Simulation summary

[HSE] ordered Hf0.75Zr0.25S2 [P2/m]: theoretical band-gap energy = 1.55 eV